Relaxed structures from a DFT study of Hf on Al's site next to Zr on Al's site in AlN (P63mc)

They can include metastable forms and reference structures, such as a clean host or a free molecule. Learned potentials proposed many of the starting structures, and made any amorphous part.

A periodic cell (Al148HfN150Zr, charge +1, net moment 1 μB), relaxed in HSE06:
300
Lattice="15.5237 0 0 -7.7618 13.4439 0 0 0 14.9044" pbc="T T T"
Al -0.029 1.801 -0.001
Al 12.437 1.799 0
Al 1.531 4.501 -0.001
Al 7.783 4.533 -0.001
Al 0.005 7.149 0
Al 9.312 7.169 0
Al 0.064 12.516 0.005
N 0 1.794 1.898
N 3.111 1.788 1.89
N 9.316 1.79 1.894
N 12.422 1.796 1.897
N -1.555 4.483 1.894
N 1.551 4.48 1.898
N 4.656 4.483 1.897
N 7.763 4.487 1.897
N 10.864 4.482 1.895
N -3.106 7.173 1.895
N -0.001 7.165 1.897
N 3.101 7.17 1.896
N 6.208 7.17 1.895
N 9.314 7.17 1.898
N -4.662 9.856 1.896
N -1.549 9.859 1.893
N 1.553 9.854 1.898
N 4.656 9.859 1.895
N 7.761 9.859 1.895
N -6.212 12.547 1.897
N 0.011 12.541 1.912
N 3.109 12.55 1.898
N 6.207 12.551 1.897
N 6.222 1.809 2.02
N -3.11 12.527 2.039
Al 1.545 0.895 2.491
Al 7.798 0.878 2.543
Al 10.877 0.895 2.489
Al 13.97 0.897 2.486
Al -0.005 3.587 2.484
Al 3.102 3.59 2.491
Al 6.212 3.633 2.534
Al 9.316 3.588 2.488
Al 12.419 3.588 2.484
Al -1.555 6.273 2.484
Al 1.552 6.273 2.486
Al 4.653 6.283 2.486
Al 7.762 6.283 2.488
Al 10.866 6.274 2.484
Al -3.107 8.961 2.487
Al 0.007 8.953 2.489
Al 3.108 8.961 2.484
Al 6.207 8.964 2.482
Al 9.306 8.958 2.488
Al -4.698 11.625 2.537
Al -1.515 11.628 2.549
Al 1.571 11.641 2.494
Al 4.66 11.65 2.484
Al 7.751 11.65 2.486
Al 4.642 0.904 2.564
N 1.554 0.896 4.387
N 4.651 0.902 4.433
N 7.771 0.89 4.42
N 10.867 0.897 4.383
N 13.971 0.896 4.38
N -0.002 3.586 4.378
N 3.106 3.583 4.387
N 6.21 3.598 4.413
N 9.312 3.584 4.384
N 12.418 3.586 4.379
N -1.554 6.274 4.378
N 1.553 6.274 4.38
N 4.656 6.274 4.381
N 7.762 6.275 4.383
N 10.866 6.275 4.379
N -3.105 8.966 4.384
N 0 8.961 4.383
N 3.106 8.962 4.379
N 6.209 8.962 4.378
N 9.313 8.962 4.383
N -4.669 11.644 4.416
N -1.54 11.645 4.424
N 1.556 11.649 4.389
N 4.658 11.65 4.379
N 7.76 11.652 4.381
Al -0.004 1.795 4.966
Al 3.095 1.798 4.997
Al 6.214 1.799 4.992
Al 9.325 1.797 4.986
Al 12.421 1.795 4.967
Al -1.554 4.482 4.966
Al 1.548 4.483 4.966
Al 4.652 4.49 4.983
Al 7.768 4.489 4.984
Al 10.868 4.483 4.967
Al -3.105 7.168 4.966
Al -0.001 7.166 4.967
Al 3.103 7.171 4.967
Al 6.208 7.172 4.968
Al 9.314 7.17 4.969
Al -4.661 9.849 4.985
Al -1.55 9.846 4.988
Al 1.556 9.854 4.969
Al 4.658 9.858 4.966
Al 7.759 9.858 4.968
Al -6.22 12.548 4.984
Al -3.108 12.541 4.989
Al 0.014 12.541 5.003
Al 3.111 12.547 4.969
Al 6.207 12.548 4.967
N -0.004 1.795 6.859
N 3.103 1.793 6.888
N 6.21 1.794 6.888
N 9.319 1.795 6.877
N 12.42 1.795 6.861
N -1.554 4.482 6.861
N 1.549 4.483 6.859
N 4.656 4.484 6.875
N 7.763 4.483 6.876
N 10.868 4.483 6.861
N -3.106 7.168 6.861
N -0.001 7.168 6.861
N 3.104 7.17 6.862
N 6.209 7.171 6.863
N 9.314 7.17 6.864
N -4.659 9.856 6.877
N -1.552 9.853 6.879
N 1.554 9.855 6.862
N 4.657 9.858 6.862
N 7.76 9.858 6.863
N -6.213 12.547 6.875
N -3.106 12.546 6.887
N 0.004 12.546 6.892
N 3.108 12.548 6.862
N 6.209 12.548 6.862
Al 1.54 0.897 7.449
Al 10.874 0.894 7.449
Al 13.97 0.897 7.446
Al -0.004 3.587 7.446
Al 3.099 3.595 7.449
Al 12.419 3.586 7.448
Al -1.554 6.273 7.448
Al 1.551 6.274 7.447
Al 10.866 6.274 7.449
Al 0.006 8.956 7.45
Al 3.107 8.961 7.449
Al 6.208 8.963 7.45
Al 4.659 11.65 7.449
Al 4.657 0.895 7.469
Al 7.767 0.9 7.461
Al 6.209 3.59 7.46
Al 9.32 3.591 7.453
Al 4.656 6.28 7.451
Al 7.761 6.279 7.452
Al -3.107 8.955 7.453
Al 9.308 8.96 7.452
Al -4.662 11.649 7.459
Al -1.553 11.645 7.461
Al 1.564 11.644 7.45
Al 7.755 11.649 7.451
N 1.537 0.896 9.337
N 10.874 0.893 9.342
N 13.969 0.896 9.342
N -0.004 3.587 9.342
N 3.098 3.597 9.337
N 9.318 3.592 9.345
N 12.418 3.587 9.345
N -1.554 6.274 9.345
N 1.552 6.275 9.342
N 4.656 6.279 9.346
N 7.76 6.279 9.346
N 10.865 6.274 9.346
N -3.108 8.955 9.344
N 0.007 8.957 9.342
N 3.107 8.961 9.345
N 6.208 8.963 9.346
N 9.308 8.961 9.346
N 1.565 11.644 9.34
N 4.659 11.649 9.344
N 7.755 11.648 9.345
N 4.658 0.895 9.385
N 7.767 0.901 9.361
N 6.208 3.588 9.362
N -1.553 11.644 9.362
N -4.66 11.65 9.362
Al -0.01 1.797 9.928
Al 3.077 1.808 9.899
Al 6.22 1.8 9.939
Al 9.334 1.801 9.917
Al 12.422 1.795 9.928
Al -1.555 4.483 9.931
Al 1.544 4.487 9.928
Al 4.647 4.491 9.923
Al 7.77 4.49 9.925
Al 10.87 4.485 9.933
Al -3.106 7.165 9.933
Al 0 7.165 9.928
Al 3.102 7.172 9.93
Al 6.208 7.173 9.932
Al 9.314 7.17 9.93
Al -4.662 9.847 9.924
Al -1.55 9.837 9.916
Al 1.557 9.854 9.93
Al 4.657 9.859 9.931
Al 7.758 9.858 9.932
Al -3.106 12.533 9.941
Al 0.017 12.538 9.904
Al 3.112 12.546 9.93
Al 6.206 12.549 9.93
Al -6.224 12.551 9.921
N -0.014 1.8 11.824
N 3.057 1.819 11.781
N 9.344 1.805 11.808
N 12.424 1.798 11.824
N -1.557 4.484 11.828
N 1.539 4.489 11.825
N 4.641 4.49 11.819
N 7.773 4.492 11.821
N 10.869 4.485 11.831
N -3.107 7.166 11.832
N -0.001 7.161 11.824
N 3.099 7.172 11.827
N 6.207 7.171 11.831
N 9.314 7.169 11.826
N -4.662 9.842 11.819
N -1.547 9.825 11.807
N 1.555 9.853 11.828
N 4.657 9.859 11.829
N 7.759 9.86 11.83
N 0.028 12.534 11.791
N 3.111 12.549 11.828
N -6.229 12.557 11.815
N 6.204 12.551 11.826
N 6.226 1.797 11.872
N -3.101 12.528 11.877
Al 4.601 0.927 12.295
Al 7.822 0.874 12.343
Al -1.498 11.609 12.34
Al 1.529 0.903 12.403
Al 10.886 0.896 12.41
Al 13.967 0.898 12.413
Al -0.009 3.59 12.413
Al 3.087 3.6 12.404
Al 6.208 3.635 12.378
Al 9.32 3.591 12.408
Al 12.419 3.587 12.414
Al -1.554 6.273 12.414
Al 1.549 6.275 12.413
Al 4.65 6.285 12.414
Al 7.763 6.284 12.413
Al 10.865 6.275 12.415
Al 0.011 8.945 12.409
Al -3.107 8.956 12.408
Al 3.108 8.961 12.415
Al 6.206 8.964 12.416
Al 9.305 8.956 12.412
Al -4.707 11.627 12.378
Al 1.572 11.641 12.416
Al 4.659 11.65 12.415
Al 7.747 11.651 12.414
N 7.939 0.832 14.235
N 4.466 1.013 14.157
N -1.387 11.523 14.228
N 1.503 0.897 14.308
N 10.912 0.892 14.31
N 13.966 0.896 14.313
N -0.01 3.591 14.315
N 3.079 3.625 14.309
N 9.312 3.589 14.316
N 12.416 3.588 14.314
N 6.203 3.726 14.274
N -1.556 6.275 14.315
N 1.552 6.276 14.312
N 4.644 6.304 14.312
N 7.766 6.298 14.311
N 10.864 6.276 14.316
N 0.03 8.922 14.309
N 9.291 8.942 14.31
N -3.109 8.966 14.316
N 3.111 8.961 14.313
N 6.204 8.964 14.313
N -4.805 11.581 14.266
N 1.596 11.628 14.316
N 4.659 11.646 14.313
N 7.722 11.647 14.312
Hf 6.237 1.741 14.87
Al 9.4 1.801 14.9
Al 2.994 1.854 14.895
Al -1.56 4.486 14.901
Al 4.625 4.534 14.9
Al 10.871 4.488 14.902
Al -3.108 7.165 14.901
Al 3.096 7.181 14.902
Al 6.205 7.18 14.9
Al -4.698 9.815 14.9
Al -1.51 9.776 14.899
Al 1.567 9.844 14.902
Al 4.657 9.859 14.9
Al 7.749 9.857 14.899
Al -6.277 12.547 14.899
Zr -3.035 12.528 14.875
Al 3.125 12.544 14.902
Al 6.192 12.55 14.903

A periodic cell (Al148HfN150Zr, net moment 2 μB), relaxed in HSE06:
300
Lattice="15.5237 0 0 -7.7618 13.4439 0 0 0 14.9044" pbc="T T T"
Al 6.21 1.794 -0.001
Al 9.313 1.792 0
Al 6.209 7.173 0.001
Al 9.31 7.183 0.003
Al 4.659 9.858 0.001
Al 7.763 9.86 -0.001
Al 0.001 12.548 -0.001
Al 6.218 12.537 0.003
N 12.424 1.605 1.848
N 10.706 4.58 1.848
N 0.013 1.762 1.867
N 3.113 1.791 1.894
N 6.212 1.793 1.898
N 9.322 1.797 1.904
N 1.622 4.491 1.865
N 4.668 4.487 1.888
N 7.723 4.49 1.889
N -1.338 4.605 1.871
N -3.125 7.197 1.867
N 0.043 7.226 1.865
N 3.114 7.175 1.894
N 6.207 7.175 1.897
N 9.297 7.2 1.902
N -4.662 9.868 1.891
N -1.549 9.866 1.894
N 1.563 9.866 1.888
N 4.66 9.855 1.897
N 7.761 9.858 1.896
N -6.204 12.539 1.891
N -3.103 12.549 1.895
N 0.002 12.549 1.898
N 3.093 12.51 1.889
N 6.227 12.518 1.902
Al 0.116 3.547 2.443
Hf 12.421 3.586 2.398
Al -1.528 6.394 2.443
Al 10.839 0.831 2.498
Al 1.569 0.881 2.48
Al 4.662 0.894 2.484
Al 7.759 0.895 2.488
Al 14.005 0.855 2.503
Al 3.137 3.585 2.484
Al 6.197 3.585 2.487
Al 9.244 3.594 2.498
Al 1.559 6.277 2.469
Al 4.66 6.275 2.481
Al 7.756 6.281 2.484
Al 10.847 6.324 2.503
Al -3.11 8.985 2.48
Al 0.016 8.991 2.484
Al 3.107 8.964 2.481
Al 6.21 8.963 2.483
Al 9.31 8.978 2.487
Al 1.546 11.64 2.487
Al 4.66 11.643 2.484
Al 7.773 11.64 2.487
Al -4.653 11.654 2.483
Al -1.552 11.657 2.484
N 0.227 3.472 4.319
N -1.537 6.527 4.319
N 10.82 0.823 4.387
N 1.58 0.855 4.377
N 4.662 0.891 4.381
N 7.753 0.891 4.384
N 13.969 0.888 4.403
N 3.157 3.58 4.38
N 6.197 3.582 4.383
N 9.227 3.581 4.387
N 1.553 6.274 4.377
N 4.66 6.275 4.382
N 7.755 6.277 4.387
N 10.859 6.276 4.403
N -3.126 9.007 4.377
N 0.021 9.011 4.38
N 3.107 8.964 4.382
N 6.21 8.963 4.382
N 9.31 8.968 4.387
N 1.543 11.643 4.383
N 4.657 11.644 4.387
N 7.765 11.645 4.387
N -4.655 11.653 4.38
N -1.554 11.658 4.381
N 12.105 3.404 4.467
Zr -1.593 4.458 4.636
Al 0.042 1.742 4.975
Al 12.355 1.686 5.024
Al 3.113 1.788 4.964
Al 6.206 1.791 4.969
Al 9.303 1.786 4.974
Al 1.627 4.478 4.977
Al 4.671 4.485 4.977
Al 7.719 4.488 4.984
Al 10.742 4.479 5.024
Al -3.127 7.232 4.975
Al 0.035 7.236 4.977
Al 3.109 7.173 4.964
Al 6.206 7.175 4.97
Al 9.301 7.18 4.98
Al -4.668 9.875 4.974
Al -1.553 9.869 4.964
Al 1.563 9.869 4.977
Al 4.66 9.853 4.97
Al 7.758 9.857 4.974
Al -6.201 12.53 4.974
Al -3.105 12.548 4.967
Al -0.003 12.546 4.969
Al 3.089 12.508 4.984
Al 6.212 12.531 4.98
N 0 1.781 6.871
N 3.104 1.791 6.864
N 6.206 1.792 6.868
N 9.31 1.79 6.877
N 12.406 1.754 6.908
N -1.576 4.468 6.888
N 1.556 4.481 6.871
N 4.655 4.483 6.873
N 7.746 4.483 6.881
N 10.826 4.489 6.908
N -3.114 7.176 6.871
N 0.002 7.174 6.871
N 3.104 7.17 6.863
N 6.205 7.171 6.868
N 9.305 7.174 6.876
N -4.662 9.861 6.871
N -1.554 9.859 6.864
N 1.553 9.856 6.873
N 4.656 9.855 6.868
N 7.758 9.857 6.87
N -6.21 12.542 6.871
N -3.107 12.547 6.866
N -0.002 12.545 6.868
N 3.099 12.533 6.881
N 6.209 12.538 6.876
Al -0.015 3.586 7.441
Al 12.401 3.575 7.44
Al -1.559 6.261 7.441
Al 1.555 0.892 7.455
Al 4.655 0.894 7.451
Al 7.756 0.893 7.454
Al 10.851 0.879 7.48
Al 13.972 0.886 7.468
Al 3.104 3.582 7.456
Al 6.2 3.582 7.462
Al 9.292 3.58 7.48
Al 1.552 6.273 7.452
Al 4.654 6.275 7.454
Al 7.754 6.276 7.46
Al 10.858 6.279 7.468
Al -3.107 8.967 7.455
Al -0.003 8.964 7.456
Al 3.104 8.96 7.454
Al 6.207 8.961 7.456
Al 9.311 8.966 7.457
Al 1.545 11.645 7.462
Al 4.655 11.644 7.46
Al 7.763 11.647 7.457
Al -4.657 11.652 7.457
Al -1.555 11.651 7.451
N 4.657 0.895 9.348
N -0.001 3.583 9.35
N -1.555 6.274 9.35
N 1.553 6.274 9.348
N -1.554 11.652 9.348
N 1.554 0.893 9.35
N 7.757 0.893 9.351
N 10.859 0.89 9.374
N 13.97 0.893 9.366
N 3.105 3.582 9.35
N 6.205 3.583 9.356
N 9.304 3.582 9.374
N 12.406 3.578 9.356
N 4.656 6.275 9.35
N 7.758 6.275 9.355
N 10.863 6.275 9.366
N -3.106 8.966 9.35
N -0.002 8.964 9.35
N 3.105 8.962 9.35
N 6.208 8.962 9.352
N 9.312 8.964 9.352
N 1.548 11.649 9.356
N 4.656 11.647 9.355
N 7.762 11.649 9.352
N -4.657 11.652 9.352
Al 0.003 1.792 9.932
Al 3.106 1.79 9.933
Al 6.206 1.79 9.937
Al 9.305 1.787 9.945
Al 12.415 1.794 9.946
Al -1.562 4.476 9.925
Al 1.551 4.48 9.927
Al 4.655 4.482 9.935
Al 7.753 4.484 9.942
Al 10.866 4.477 9.946
Al -3.104 7.173 9.932
Al -0.001 7.17 9.927
Al 3.104 7.17 9.934
Al 6.207 7.171 9.939
Al 9.309 7.173 9.937
Al -4.659 9.86 9.935
Al -1.554 9.861 9.933
Al 1.552 9.856 9.935
Al 4.656 9.856 9.939
Al 7.76 9.858 9.938
Al -6.209 12.546 9.935
Al -3.105 12.548 9.935
Al -0.004 12.546 9.937
Al 3.102 12.539 9.942
Al 6.209 12.542 9.937
N 0.006 1.79 11.828
N 3.109 1.791 11.828
N 6.21 1.792 11.834
N 9.308 1.789 11.837
N -1.556 4.479 11.845
N 1.558 4.483 11.824
N 4.659 4.484 11.829
N 7.758 4.485 11.836
N -3.104 7.177 11.828
N 0.004 7.174 11.824
N 3.108 7.172 11.829
N 6.209 7.172 11.835
N 9.309 7.174 11.831
N -4.659 9.861 11.831
N -1.552 9.863 11.828
N 1.556 9.859 11.829
N 4.658 9.858 11.835
N 7.761 9.858 11.834
N -6.209 12.545 11.831
N -3.104 12.548 11.832
N -0.001 12.548 11.834
N 3.106 12.542 11.836
N 6.21 12.541 11.831
N 12.419 1.799 11.859
N 10.873 4.478 11.859
Al 1.56 0.893 12.412
Al 4.659 0.896 12.419
Al 7.758 0.894 12.424
Al 10.858 0.89 12.412
Al 13.981 0.888 12.404
Al 0.011 3.582 12.403
Al 3.11 3.583 12.409
Al 6.207 3.585 12.417
Al 9.304 3.581 12.412
Al -1.549 6.285 12.403
Al 1.556 6.276 12.407
Al 4.658 6.275 12.418
Al 7.76 6.277 12.421
Al 10.864 6.286 12.404
Al -3.104 8.971 12.412
Al 0.001 8.968 12.409
Al 3.106 8.963 12.418
Al 6.21 8.963 12.421
Al 9.313 8.966 12.418
Al 1.551 11.65 12.417
Al 4.659 11.648 12.421
Al 7.764 11.649 12.418
Al -4.656 11.652 12.417
Al -1.552 11.653 12.419
Al 12.425 3.589 12.454
N 1.565 0.89 14.307
N 4.662 0.895 14.316
N 7.762 0.896 14.322
N 10.854 0.886 14.305
N 13.988 0.88 14.295
N 0.028 3.577 14.298
N 3.12 3.58 14.301
N 6.208 3.583 14.311
N 9.299 3.58 14.305
N -1.545 6.302 14.298
N 1.56 6.278 14.302
N 4.66 6.275 14.314
N 7.763 6.277 14.319
N 10.861 6.296 14.295
N -3.104 8.977 14.307
N 0.003 8.979 14.301
N 3.107 8.965 14.314
N 6.211 8.964 14.318
N 9.314 8.969 14.314
N 7.767 11.649 14.314
N -4.653 11.654 14.312
N -1.551 11.656 14.316
N 1.55 11.652 14.311
N 4.661 11.651 14.319
N 12.434 3.594 14.425
Al 12.425 1.73 14.866
Al 0.011 1.779 14.88
Al 3.111 1.793 14.898
Al -1.476 4.525 14.88
Al 1.582 4.486 14.884
Al 4.662 4.482 14.898
Al 7.75 4.484 14.9
Al 10.816 4.517 14.866
Al -3.111 7.187 14.88
Al 0.019 7.193 14.884
Al 3.11 7.173 14.901
Al -4.657 9.865 14.899
Al -1.549 9.865 14.898
Al 1.556 9.863 14.898
Al -6.205 12.544 14.899
Al -3.103 12.549 14.902
Al 3.101 12.536 14.9

A periodic cell (Al148HfN150Zr, charge -1, net moment 1 μB), relaxed in HSE06:
300
Lattice="15.5237 0 0 -7.7618 13.4439 0 0 0 14.9044" pbc="T T T"
Al -0.007 1.789 0.008
Al 3.096 1.794 0.003
Al 9.273 1.824 0.027
Al 12.431 1.851 0.02
Al -1.55 4.491 0.006
Al 1.549 4.474 0.003
Al 4.651 4.478 0.001
Al 7.748 4.493 0.006
Al 10.861 4.487 0.002
Al -0.015 7.144 0.004
Al 6.212 7.154 0.006
Al 9.313 7.17 0.001
Al 4.663 9.809 0.027
Al 7.763 9.852 0.002
Al -6.2 12.546 0.006
Al -3.135 12.549 0.004
Al 6.266 12.53 0.02
N 1.555 9.563 1.83
N -0.255 12.699 1.83
N 0.003 1.795 1.904
N 3.096 1.797 1.899
N 6.176 1.845 1.895
N 9.311 1.814 1.927
N 12.463 1.874 1.907
N -1.545 4.491 1.902
N 1.551 4.473 1.899
N 4.653 4.479 1.898
N 7.757 4.492 1.906
N 10.866 4.495 1.905
N -0.024 7.119 1.9
N 3.132 7.116 1.895
N -3.106 7.172 1.9
N 6.216 7.162 1.906
N 9.315 7.171 1.9
N 4.673 9.846 1.927
N -4.657 9.858 1.9
N -1.547 9.863 1.895
N 7.773 9.853 1.905
N -6.198 12.55 1.902
N 6.302 12.546 1.907
N -3.161 12.553 1.9
Zr 1.572 11.663 2.03
N 3.434 12.738 1.983
Al 1.551 0.896 2.486
Al 4.651 0.901 2.479
Al 13.968 0.895 2.488
Al 7.72 0.954 2.495
Al 10.926 0.986 2.533
Al -0.001 3.585 2.486
Al 3.103 3.585 2.484
Al 6.2 3.606 2.493
Al 9.312 3.604 2.498
Al 12.432 3.625 2.502
Al -1.562 6.265 2.494
Al 1.553 6.267 2.479
Al 4.67 6.256 2.493
Al 7.767 6.277 2.492
Al 10.866 6.282 2.487
Al -0.021 8.904 2.494
Al 3.133 8.898 2.495
Al -3.101 8.965 2.479
Al 6.224 8.952 2.498
Al 9.321 8.959 2.487
Al -4.67 11.648 2.494
Al 7.802 11.643 2.502
Al -1.614 11.663 2.494
Al 4.763 11.659 2.533
N 1.554 0.896 4.386
N 4.656 0.9 4.382
N 7.758 0.914 4.393
N 10.877 0.941 4.424
N 13.974 0.898 4.394
N 0 3.587 4.386
N 3.105 3.586 4.384
N 6.208 3.593 4.391
N 9.314 3.601 4.396
N 12.424 3.603 4.4
N -1.554 6.276 4.392
N 1.554 6.271 4.382
N 4.663 6.27 4.391
N 7.767 6.277 4.389
N 10.868 6.281 4.386
N -3.103 8.964 4.38
N -0.004 8.954 4.389
N 3.118 8.951 4.393
N 6.223 8.956 4.396
N 9.32 8.962 4.386
N -4.657 11.65 4.392
N 4.7 11.639 4.424
N 7.779 11.648 4.4
N -1.562 11.653 4.389
N 1.57 11.662 4.406
Al 1.558 9.885 4.94
Al 0.025 12.541 4.94
Al 3.11 12.551 4.921
Al 0.002 1.794 4.969
Al 3.105 1.794 4.967
Al 6.206 1.797 4.972
Al 9.313 1.802 4.98
Al 12.429 1.807 4.991
Al -1.547 4.488 4.978
Al 1.553 4.481 4.967
Al 4.656 4.481 4.974
Al 7.761 4.487 4.975
Al 10.868 4.49 4.977
Al -3.103 7.175 4.97
Al 0.004 7.17 4.971
Al 3.106 7.166 4.972
Al 6.213 7.167 4.975
Al 9.317 7.172 4.973
Al -4.652 9.859 4.97
Al -1.547 9.862 4.964
Al 4.665 9.854 4.98
Al 7.77 9.857 4.977
Al -6.202 12.55 4.978
Al -3.103 12.552 4.971
Al 6.227 12.55 4.991
N 0.004 1.795 6.867
N 3.103 1.795 6.865
N 6.203 1.798 6.867
N 9.314 1.799 6.881
N 12.427 1.801 6.887
N -1.549 4.484 6.874
N 1.553 4.479 6.865
N 4.655 4.48 6.87
N 7.76 4.485 6.87
N 10.868 4.488 6.872
N -3.105 7.172 6.867
N 0.001 7.166 6.867
N 3.106 7.163 6.867
N 6.212 7.167 6.87
N 9.315 7.171 6.871
N -4.656 9.858 6.867
N -1.554 9.859 6.862
N 1.555 9.856 6.86
N 4.662 9.856 6.881
N 7.768 9.857 6.872
N -6.206 12.55 6.874
N -3.108 12.551 6.867
N -0.002 12.552 6.86
N 3.12 12.557 6.859
N 6.22 12.551 6.887
Al 4.654 0.899 7.448
Al 7.758 0.896 7.441
Al 1.553 6.271 7.448
Al 0.004 8.965 7.437
Al 3.102 8.96 7.441
Al -1.549 11.655 7.437
Al 1.563 11.658 7.422
Al 1.553 0.899 7.454
Al 10.87 0.891 7.452
Al 13.978 0.9 7.458
Al 0.002 3.585 7.454
Al 3.103 3.585 7.452
Al 6.209 3.587 7.452
Al 9.314 3.591 7.452
Al 12.42 3.593 7.458
Al -1.552 6.277 7.451
Al 4.658 6.273 7.452
Al 7.763 6.275 7.456
Al 10.868 6.277 7.457
Al -3.103 8.964 7.45
Al 6.214 8.961 7.452
Al 9.317 8.963 7.457
Al 7.768 11.649 7.458
Al -4.655 11.651 7.451
Al 4.653 11.658 7.452
N 4.65 0.899 9.342
N 7.753 0.901 9.337
N 13.976 0.899 9.35
N 3.102 3.584 9.349
N 6.208 3.589 9.346
N 9.313 3.594 9.345
N -1.557 6.273 9.346
N 1.55 6.267 9.342
N 4.659 6.271 9.346
N -3.108 8.961 9.345
N -0.005 8.958 9.335
N 3.104 8.954 9.337
N 6.216 8.958 9.345
N -4.66 11.649 9.346
N -1.559 11.65 9.335
N 1.556 11.654 9.347
N 1.55 0.897 9.351
N 10.865 0.889 9.367
N -0.001 3.583 9.351
N 12.416 3.591 9.351
N 7.763 6.275 9.351
N 10.865 6.276 9.353
N 9.315 8.961 9.353
N 7.765 11.647 9.351
N 4.65 11.655 9.367
Al -0.001 1.793 9.942
Al 3.102 1.792 9.937
Al 6.202 1.795 9.925
Al 9.304 1.8 9.916
Al 12.423 1.797 9.927
Al -1.553 4.483 9.935
Al 1.55 4.479 9.937
Al 4.655 4.48 9.934
Al 7.76 4.483 9.936
Al 10.863 4.484 9.94
Al -3.105 7.171 9.937
Al -0.001 7.167 9.924
Al 3.103 7.163 9.925
Al 6.209 7.168 9.936
Al 9.314 7.17 9.94
Al 4.658 9.847 9.916
Al -4.657 9.858 9.937
Al -1.554 9.859 9.922
Al 1.55 9.852 9.912
Al 7.762 9.856 9.94
Al -6.209 12.547 9.935
Al -3.109 12.549 9.924
Al -0.007 12.55 9.912
Al 6.215 12.55 9.927
Al 3.096 12.543 9.97
N -0.004 1.791 11.839
N 3.097 1.793 11.833
N 6.192 1.8 11.817
N 9.296 1.812 11.801
N 12.429 1.803 11.816
N -1.552 4.481 11.828
N 1.548 4.475 11.833
N 4.651 4.478 11.829
N 7.755 4.485 11.83
N 10.861 4.482 11.837
N -3.107 7.17 11.832
N -0.003 7.154 11.815
N 3.102 7.152 11.817
N 6.208 7.163 11.83
N 9.312 7.169 11.836
N 1.547 9.831 11.803
N 4.664 9.834 11.801
N -4.659 9.858 11.832
N -1.558 9.856 11.814
N 7.759 9.855 11.837
N -6.21 12.549 11.828
N -3.121 12.554 11.815
N -0.027 12.558 11.803
N 6.224 12.552 11.816
N 3.088 12.539 11.933
Al 1.548 0.894 12.423
Al 4.65 0.896 12.416
Al 7.75 0.91 12.392
Al 13.964 0.893 12.424
Al 10.857 0.958 12.39
Al -0.005 3.583 12.423
Al 3.101 3.583 12.42
Al 6.203 3.587 12.417
Al 9.304 3.591 12.429
Al 12.42 3.593 12.421
Al -1.555 6.271 12.417
Al 1.548 6.269 12.416
Al 4.655 6.268 12.417
Al 7.759 6.273 12.423
Al 10.865 6.275 12.425
Al -0.014 8.944 12.401
Al 3.11 8.946 12.392
Al -3.105 8.963 12.422
Al 6.209 8.951 12.429
Al 9.314 8.962 12.425
Al 1.472 11.606 12.415
Al 4.705 11.613 12.39
Al 7.769 11.649 12.421
Al -4.661 11.652 12.417
Al -1.576 11.65 12.401
N 1.546 0.895 14.321
N 4.644 0.9 14.316
N 7.737 0.936 14.273
N 13.957 0.889 14.326
N 10.849 1.114 14.262
N -0.005 3.581 14.321
N 3.1 3.583 14.317
N 6.2 3.596 14.312
N 9.291 3.617 14.326
N 12.43 3.624 14.312
N -1.562 6.266 14.31
N 1.548 6.261 14.316
N 4.661 6.261 14.312
N 7.763 6.275 14.319
N 10.864 6.279 14.32
N -0.042 8.898 14.281
N 3.126 8.922 14.273
N 6.225 8.927 14.326
N -3.108 8.961 14.318
N 9.317 8.959 14.32
N 1.305 11.509 14.284
N 4.836 11.528 14.261
N -4.67 11.648 14.31
N -1.629 11.648 14.281
N 7.801 11.643 14.312
Hf 3.106 12.549 14.792
Al 6.192 1.807 14.902
Al 3.108 7.148 14.902
Al -3.104 7.172 14.903
Al 1.533 9.743 14.869
Al -4.656 9.86 14.903
Al -1.541 9.866 14.892
Al -0.11 12.589 14.869
